Computed values

Task: estimate the r2SCAN result for interstitial P at the Σ3 (111)[1-10] symmetric tilt grain boundary in bcc W (one P atom per 0.17 nm² of boundary, pulled along its normal at 0 K with the lateral lattice held, 30-site bicrystal 4.5 Å across at its narrowest with boundaries 14 Å apart, strain counted from the clean bicrystal's length) (remark: less sure, as a step didn't converge; a rearranged structure's, as it gave way in part first, so it may depend much on the loading steps).
Answer: most-stretched W–W bond length at peak stress 6.01 angstrom, radius of the largest void, to the nearest nucleus, at the highest stress 2.6 angstrom and maximum interatomic lateral slip at the point of maximum stress 2.3 angstrom